Computed values

Compound & Symmetry & Method & Calculated VBM–CBM gap [eV] \\
\hline
NaTlO & C2/m & G0W0 with spin-orbit coupling & 1.7 \\
NaAlMoO5 & #9 & HSE & 3.9 \\
NaSr2MnH6 & Fm-3m & HSE & 3.1 \\
AlAsSe3 & #36 & DD-RSH-CAM with spin-orbit coupling & 1.7 \\
In4Sn & R-3m & r2SCAN+rVV10 & 0.0 \\
TlCuI2 & #119 & HSE & 2.5 \\
ZrOSe & #129 & G0W0 with spin-orbit coupling & 1.4 \\
KAlTiO4 & #173 & GW (G0W0@r2SCAN) & 7.2 \\